First-principles data

- Ir-Co-Ni compound IrCo₅Ni₄ (P3m1): MACE-MPA-0 (machine-learned potential) formation energy 0.0 eV per atom
- As₂Ga₃N (P3m1): MS1 (remark: doubtful: it includes the strain energy of another functional's geometry) formation energy -0.1 eV per atom
- hafnium tantalum chromium nitride Hf₃Ta₂CrN₆ (P3m1): SOGGA formation energy -1.4 eV per atom
- Ba₂F₂Li₂STe (P4mm): LDA (remark: doubtful: it includes the strain energy of another functional's geometry) formation energy -2.6 eV per atom
- GeMg₆O₈ (Fm3̄m): r2SCAN formation energy -2.8 eV per atom
- Sc2CrAu9 (P4/mmm): LAK (remark: doubtful: it includes the strain energy of another functional's geometry) formation energy -0.3 eV per atom
- barium tin titanium oxide Ba₂SnTiO₆ (P4/mmm), starting from the P4/mmm structure: WC formation energy -2.8 eV per atom
- Al₂C₆Cl₁₀N₂Te₄ (P1̄): LDA (remark: doubtful: it includes the strain energy of another functional's geometry) formation energy -0.5 eV per atom
- NaUSe4 (R-3m): LDA formation energy -0.7 eV per atom
- tantalum ruthenium aluminum germanide TaRu₂Al₂Ge (I4/mmm): LDA (remark: doubtful: it includes the strain energy of another functional's geometry) formation energy -0.5 eV per atom
- Cr-Mn-Pt-Al compound CrMnPt₄Al₂ (P4/mmm): SevenNet-l3i5 (machine-learned potential) (remark: not the ground state) formation energy -0.7 eV per atom
- silver indium bromide AgIn₂Br₇ (R3̄m): PBEsol formation energy -0.6 eV per atom
- Cd-Ru-Ga compound CdRuGa (Cmcm): PBEsol formation energy 0.0 eV per atom
- HgSeSnTe (P6₃mc): rev-vdW-DF2 formation energy -0.1 eV per atom
- ClPTa (Cm): LDA (remark: doubtful: it includes the strain energy of another functional's geometry) formation energy -0.8 eV per atom
- titanium platinum sulfide TiPtS₄ (P3̄m1): rev-vdW-DF2 formation energy -1.0 eV per atom
- NbAlF3 (Pm-3m): vdW-DF-cx (remark: doubtful: it includes the strain energy of another functional's geometry) formation energy -1.6 eV per atom
- C3H7NO2Se (P212121): r2SCAN+D3(BJ) formation energy -0.4 eV per atom
- BaCaSeTe (R3m): RPA@r2SCAN formation energy -2.1 eV per atom
- barium zirconium tin oxide BaZrSn₂O₇ (C2): AM05 (remark: doubtful: it includes the strain energy of another functional's geometry) formation energy -2.2 eV per atom
- rubidium lithium iridium chloride RbLiIrCl₆ (P312): MACE-MPA-0 (machine-learned potential) formation energy -1.2 eV per atom
- gold tin phosphide AuSn₄P₂ (C2/m): SG4 formation energy -0.1 eV per atom
- vanadium molybdenum oxide V₂MoO₈ (Cmm2): SCAN formation energy -2.3 eV per atom
- Cs₃FH₂ (P3̄m1): PET-MAD-S 1.6 (machine-learned potential) formation energy -1.1 eV per atom